bond scission in NbBr₅* yielding NbBr₄* + Br* on Si-terminated NbSi₂(10-12) after adsorption of an additional 13.7 Si atoms nm⁻², slab area 1.53 × 10⁻¹⁴ cm² per cell by harmonic transition-state theory on r2SCAN+rVV10//rev-vdW-DF2 (remark: the same calculation in rev-vdW-DF2 missed its lab check on clean surfaces' barriers; the layer has a lower arrangement that the search missed; the barrier may be too high, as the path starts above the reactants' lowest state; the surface itself rearranges; may be too fast, as any rise to the separated fragments isn't counted) => base-10 logarithm of the reactive sticking coefficient at 300 °C 0.0
*SiH(CH₃)₃ → *Si(CH₃)₃ + *H on Ir(111) predosed with silicon to 7.8 atoms nm⁻², slab area 1.03 × 10⁻¹⁴ cm² per cell by harmonic transition-state theory on RPBE//rev-vdW-DF2 (remark: may be too fast, as any rise to the separated fragments isn't counted) => base-10 logarithm of the reactive sticking coefficient at 300 °C -8.6
reaction Ru(tmm)(CO)3* → Ru(CH2C(CH)CH2)(CO)3* + H* on Ru(10-15) precovered with 8.9 CO per nm², 1.69 nm² cell, tmm: trimethylenemethane by harmonic transition-state theory on RPBE//rev-vdW-DF2 (remark: may be too fast, as any rise to the separated fragments isn't counted) => decadic logarithm of the reactive sticking coefficient at 300 °C in the absence of blocking by the layer -31.2
reaction chd* → cyclo[CH2CHCHCHCHCH]* + H* on Mo(110) precovered with 1.7 PhEt per nm², 1.75 nm² cell, PhEt: ethylbenzene, chd: 1,3-cyclohexadiene by harmonic transition-state theory on RPBE//rev-vdW-DF2 (remark: the layer rearranges into a higher form than its reference, and a lower one may exist; the search may have missed a lower arrangement of the layer; any barrier to entering the layer is left out; may be too fast, as any rise to the separated fragments isn't counted) => decadic logarithm of the reactive sticking coefficient at 300 °C in the absence of blocking by the layer -5.1
Al(CH₃)₃(ads) → Al(CH₃)₂(ads) + CH₃(ads) on Rh(211) at an acac precoverage of 1.7 nm⁻², 1.78 nm² cell, acac: acetylacetonate by harmonic transition-state theory on r2SCAN+rVV10//rev-vdW-DF2 (remark: the same calculation in rev-vdW-DF2 missed its lab check on clean surfaces' barriers; any barrier to entering the layer is left out; only an estimate, as no saddle converged; the slab's lower magnetic state isn't used; may be too fast, as any rise to the separated fragments isn't counted) => decadic logarithm of the reactive sticking coefficient at 300 °C in the absence of blocking by the layer 0.0
the reaction Si3H8* → SiH3SiHSiH3* + H* on Si-terminated MnP-type RhSi(011) (axes b < a < c) precovered with 4.4 PF3 per nm², 1.58 nm² cell by harmonic transition-state theory on optB88-vdW//rev-vdW-DF2 (remark: the same calculation in rev-vdW-DF2 missed its lab check on clean surfaces' barriers) => decadic logarithm of the reactive sticking coefficient at 300 °C in the absence of blocking by the layer -7.0